an As dangling bond (back-bonded to two Ga and one In) near the Al2O3/In0.5Ga0.5As(110) interface (1.0 Å into the In0.5Ga0.5As from interface 1, the upper (110) face of In0.5Ga0.5As against Al2O3, total charge 0, reaction: among the atoms of As• + HCl, a step that breaks As-Ga, Al-O, Al-O, Al-O, Al-Cl and O-H and forms As-Cl, Ga-O, Al-O, Al-H, O-Al, Al-O and Al-H) was studied in HSE06 (remark: one path at one site in one model; a more direct path may be much lower; may include a change elsewhere in the stack; not checked against measurements), where its TS energy referenced to the separated reactants, neutral dangling bond and gas-phase HCl equals 1.91 eV.